NbNiSn in P63/mmc, neutral Sn vacancy, 36-atom cell by LDA -> near-Fermi-level density of states (DOS, window half-width ≈ 0.4 eV) 0.900 states/eV per atom
trigonal SrHfB₂C₂ in P3̄m1, (112̄0) surface, film thickness 7.4 Å by r²SCAN -> electron work function 2.37 eV
triclinic AuGaBrI₃ in P1, atomically thin sheet, 2 monolayers by PET-OMat-S+D3(BJ) (machine-learned potential) -> cleavage energy Ecl 0.25 J/m²
CaCuAl, (100)-oriented film, around 14 Å in thickness, indices relative to the ordered structure's axes, outermost Cu exchanged for Pt by GGA-PBEsol -> computed band gap 0.00 eV
tetragonal Y₄Au₃Zn in P4/mmm by HSE06 -> near-Fermi-level density of states (DOS, window half-width ≈ 0.2 eV) 0.479 states/eV per atom
trigonal InAl₅As₃Sb₃ in P3m1, lead-on-indium substitution (Pb_In), 1 in every 4 substituted by N12 -> ΔE_sub 1.27 eV
monoclinic U₂SbAsSe₂ in P2₁/m by GGA-PBEsol -> enthalpy of formation -0.82 eV/atom
orthorhombic ordered Au₄Cu₃In₀.₅Ga₀.₅ in Cmmm by r²SCAN -> enthalpy of formation -0.09 eV/atom